First-principles data

Calculations on monoclinic NaHTe (space group P2$_{1}$/m) with MACE-MPA-0 (machine-learned potential) (remark: doubtful: it relaxed to a cell whose proportions differ from the given one's by over 8%) yield an energy of formation of -0.42 eV per atom.

With r2SCAN, we obtain for MgZnY4O8 (space group F-43m) an energy of formation of -3.24 eV per atom.

With r2SCAN, we obtain for cubic Mg$_{2}$AuCu (space group Fm$\bar{3}$m) an energy of formation of -0.35 eV per atom.

With SCAN, we obtain for cubic Ti$_{6}$ZnSn (space group Pm$\bar{3}$) an energy of formation of -0.25 eV per atom.

Calculations on orthorhombic VRuIr$_{2}$O$_{8}$ (space group Immm) with r2SCAN yield an energy of formation of -1.42 eV per atom.

Calculations on rhombohedral LiMgP (space group R$\bar{3}$m) with PET-OMAD-S (machine-learned potential) yield an energy of formation of -0.75 eV per atom.

With r2SCAN, we obtain for hexagonal LiBaAs (space group P$\bar{6}$m2) an energy of formation of -1.15 eV per atom.

With PBEsol, we obtain for monoclinic Ac$_{4}$N$_{2}$S$_{3}$ (space group C2/m) an energy of formation of -1.85 eV per atom.

With LDA, we obtain for rhombohedral RbPt$_{2}$Se$_{3}$ (space group R$\bar{3}$m) an energy of formation of -0.63 eV per atom.

With SevenNet-0 (machine-learned potential), we obtain for cubic Ba$_{4}$Ag (space group Pm$\bar{3}$m) an energy of formation of -0.05 eV per atom.

With LAK, we obtain for TiMo2SiC4 (space group P3m1) an energy of formation of 0.07 eV per atom.

With LDA, we obtain for tetragonal TaVPt$_{2}$Al$_{2}$ (space group P$\bar{4}$m2) an energy of formation of -0.59 eV per atom.

Calculations on trigonal Zr$_{4}$CSb$_{2}$P (space group P$\bar{3}$m1) with PET-OMat-S (machine-learned potential) yield an energy of formation of -0.93 eV per atom.

Calculations on rhombohedral InGa$_{5}$AlAs$_{7}$ (space group R3m) with PET-MAD-S 1.6 (machine-learned potential) yield an energy of formation of -0.45 eV per atom.

With PET-MAD-S 1.6 (machine-learned potential), we obtain for MgAu2SiSe4 (space group Pmn21) an energy of formation of -0.51 eV per atom.

With AM05, we obtain for monoclinic MgAgZn$_{4}$Al$_{6}$ (space group C2/m) (remark: doubtful: it includes the strain energy of another functional's geometry) an energy of formation of 0.02 eV per atom.